{"formula": "amorphous SiO2 on amorphous InGaZnO4 (model 2)", "case": "interstitial H (charge +1; 2.8 Å into the amorphous SiO2 from the interface; nearest its centre are H at 0.0 Å, O at 1.0 Å and Si at 2.3 Å) in a stack", "xc": "PBEsol on HSE06 geometries", "remark": "atoms' shifts narrowly missed their lab check; one small model of the interface", "defect-induced O 1s BE shift in the initial-state approximation (one atom, 3.6 Å from the defect center) [eV]": 0.46, "defect-induced O 1s BE shift in the initial-state approximation (one atom, 3.7 Å from the defect center) [eV]": 0.43, "defect-induced Si 2p BE shift in the initial-state approximation (one atom, 3.8 Å from the defect center) [eV]": 0.56, "defect-induced O 1s BE shift in the initial-state approximation (one atom, 3.8 Å from the defect center) [eV]": 0.57}
{"formula": "GeO₂/Ge(001) interface", "case": "interstitial H (charge -1; 0.1 Å into the amorphous GeO2 from the interface; nearest its centre are H at 0.0 Å, Ge at 1.5 Å and O at 2.2 Å) in a stack", "xc": "PBEsol on HSE06 geometries", "remark": "atoms' shifts narrowly missed their lab check; one small model of the interface; includes a wider rearrangement of the stack; atoms move off their sites", "defect-induced O 1s BE shift in the initial-state approximation (one atom, 3.2 Å from the defect center) [eV]": -0.13, "initial-state Ge 2p core-level shift (CLS) in binding energy due to the defect for a single atom at 3.3 Å from its centre (lower in value of 2 inequivalent sites there) [eV]": -0.54, "defect-induced Ge 2p BE shift without final-state effects (one atom 3.3 Å from the defect center, higher signed value of the 2 site types there) [eV]": -0.14, "initial-state O 1s core-level shift (CLS) in binding energy due to the defect for a single atom at 3.8 Å from its centre (lower in value of 2 inequivalent sites there) [eV]": -0.79, "defect-induced O 1s XPS binding energy shift in the initial-state approximation, averaged over the 2 atoms forming the higher-valued of 2 sets located 3.8 Å from the center of the defect [eV]": -0.56, "defect-induced Ge 2p BE shift in the initial-state approximation (one atom, 3.8 Å from the defect center) [eV]": -0.43}